Simulation summary

- Au₂NiPd₃ (Cmmm, no. 65): DFT-r2SCAN mean Bader basin volume (Ni) 11.1 Å³, mean Bader basin volume (Pd) 15.2 Å³, mean Bader basin volume (Au) 17.2 Å³
- Sc6Pd7Al16 (Fm-3m): DFT-r2SCAN mean Bader basin volume (Sc) 13.2 Å³, mean Bader basin volume (Pd) 31.1 Å³, mean Bader basin volume (Al) 11.3 Å³
- Al₅Ru (P6̄2m, no. 189): DFT-r2SCAN mean Bader basin volume (Ru) 30.8 Å³, mean Bader basin volume (Al) 11.4 Å³
- CsOCN (cesium cyanate) (Ima2, no. 46): DFT-r2SCAN mean Bader basin volume (Cs) 36.6 Å³, mean Bader basin volume (C) 7.5 Å³, mean Bader basin volume (O) 19.2 Å³, mean Bader basin volume (N) 22.1 Å³
- IrLaPRhSn (P4/nmm, no. 129): DFT-r2SCAN mean Bader basin volume (La) 19.9 Å³, mean Bader basin volume (Rh) 20.4 Å³, mean Bader basin volume (Ir) 18.7 Å³, mean Bader basin volume (Sn) 20.5 Å³, mean Bader basin volume (P) 14.7 Å³
- Cs3Tl2InCl6 (C2/m): r²SCAN+rVV10 mean Bader basin volume (Cs) 38.9 Å³, mean Bader basin volume (Tl) 33.5 Å³, mean Bader basin volume (In) 32.7 Å³, mean Bader basin volume (Cl) 36.0 Å³
- Br₆CdMn₂ (C2/m, no. 12): r²SCAN+U+rVV10 mean Bader basin volume (Cd) 16.6 Å³, mean Bader basin volume (Mn) 12.2 Å³, mean Bader basin volume (Br) 34.4 Å³
- AsBa₂Ge₂In₂ (C2/m, no. 12): DFT-r2SCAN mean Bader basin volume (Ba) 29.6 Å³, mean Bader basin volume (In) 32.6 Å³, mean Bader basin volume (Ge) 29.5 Å³, mean Bader basin volume (As) 33.6 Å³
- InRb₃Sb₂ (Ibam, no. 72): r²SCAN+rVV10 mean Bader basin volume (Rb) 33.8 Å³, mean Bader basin volume (In) 25.9 Å³, mean Bader basin volume (Sb) 60.5 Å³
- BrIr₂La₄ (R3̄m, no. 166): r²SCAN+rVV10 mean Bader basin volume (La) 29.0 Å³, mean Bader basin volume (Ir) 34.3 Å³, mean Bader basin volume (Br) 36.7 Å³
- Ca₅Si₇ (P6̄2m, no. 189): DFT-r2SCAN mean Bader basin volume (Ca) 14.8 Å³, mean Bader basin volume (Si) 27.9 Å³
- CuS₄Sb₂Tl (Cmcm, no. 63): DFT-r2SCAN mean Bader basin volume (Tl) 29.4 Å³, mean Bader basin volume (Cu) 13.1 Å³, mean Bader basin volume (Sb) 20.4 Å³, mean Bader basin volume (S) 25.9 Å³
- Ag₆Mg₅Zr (Immm, no. 71): DFT-r2SCAN mean Bader basin volume (Mg) 6.4 Å³, mean Bader basin volume (Zr) 15.9 Å³, mean Bader basin volume (Ag) 29.1 Å³
- MgSnSiO5 (C2/c): DFT-r2SCAN mean Bader basin volume (Mg) 5.7 Å³, mean Bader basin volume (Sn) 9.5 Å³, mean Bader basin volume (Si) 2.8 Å³, mean Bader basin volume (O) 14.6 Å³
- PPd₄Sb₃Sr₂ (P4̄m2, no. 115): DFT-r2SCAN mean Bader basin volume (Sr) 19.1 Å³, mean Bader basin volume (Pd) 21.6 Å³, mean Bader basin volume (Sb) 25.5 Å³, mean Bader basin volume (P) 21.5 Å³
- C₅Hf₆ (C2/m, no. 12): DFT-r2SCAN mean Bader basin volume (Hf) 13.2 Å³, mean Bader basin volume (C) 14.2 Å³
- BaBr₆Cs₂In₂ (C2/m, no. 12): r²SCAN+rVV10 mean Bader basin volume (Cs) 40.9 Å³, mean Bader basin volume (Ba) 28.9 Å³, mean Bader basin volume (In) 35.0 Å³, mean Bader basin volume (Br) 45.1 Å³
- Al₃CuY₄ (P4/mmm, no. 123): DFT-r2SCAN mean Bader basin volume (Y) 17.5 Å³, mean Bader basin volume (Cu) 24.5 Å³, mean Bader basin volume (Al) 29.5 Å³
- FrTe3Se (P-1): r²SCAN+rVV10 mean Bader basin volume (Fr) 43.6 Å³, mean Bader basin volume (Te) 41.1 Å³, mean Bader basin volume (Se) 34.8 Å³
- C₅H₆O₄ (P1̄, no. 2): r²SCAN+rVV10 mean Bader basin volume (C) 8.2 Å³, mean Bader basin volume (H) 4.5 Å³, mean Bader basin volume (O) 16.6 Å³
- Cs3Ce2AcTe6 (C2/m): r²SCAN+rVV10 mean Bader basin volume (Cs) 41.3 Å³, mean Bader basin volume (Ce) 23.4 Å³, mean Bader basin volume (Ac) 27.8 Å³, mean Bader basin volume (Te) 53.2 Å³
- Ba₂Mg₁₂Pt₇ (P6̄, no. 174): DFT-r2SCAN mean Bader basin volume (Ba) 26.1 Å³, mean Bader basin volume (Mg) 6.8 Å³, mean Bader basin volume (Pt) 42.6 Å³
- double perovskite CoMnNd₂O₆: r²SCAN+U mean Bader basin volume (Nd) 15.6 Å³, mean Bader basin volume (Co) 8.3 Å³, mean Bader basin volume (Mn) 6.6 Å³, mean Bader basin volume (O) 11.6 Å³
- Ag₂Mg₂Zr₃ (Cmmm, no. 65): DFT-r2SCAN mean Bader basin volume (Mg) 13.5 Å³, mean Bader basin volume (Zr) 20.8 Å³, mean Bader basin volume (Ag) 30.3 Å³